First-principles data

* InGaZnO$_{4}$ (amorphous, low density, 5.53 g/cm³), In atom (bonded to 5 O at 2.06 to 2.22 Å), quenched, defect-free, sample ID 4: r2SCAN with semicore states (remark: such values missed their lab check, which had only other elements; a learned potential made the glass) ¹¹⁵In NQCC (C_Q) -265 MHz